The Pt_{C} defect in C (Fd-3m) (charge state +1, 1 unpaired electron) was studied in r2SCAN meta-GGA (remark: rough, as its electronic state depends on the k-points; the force constants are rough), where its minimum principal value of the onsite force-constant tensor Φii of the platinum atom equals 46.7 eV/Å², its middle eigenvalue of the on-site force-constant matrix of Pt equals 46.7 eV/Å² and its Pt self-force constant along the stiffest principal axis equals 49.9 eV/Å².
The Pt_{Si} defect in 4H-SiC (hexagonal Si position in the 4H lattice, charge q = -1, 3 unpaired e⁻) was studied in HSE06 hybrid DFT (remark: its small supercell probably lowers the symmetry; from a small supercell, whose images affect the defect strongly), where its minimum principal value of the onsite force-constant tensor Φii of the platinum atom equals 16.0 eV/Å², its middle eigenvalue of the on-site force-constant matrix of Pt equals 16.0 eV/Å² and its Pt self-force constant along the stiffest principal axis equals 16.1 eV/Å².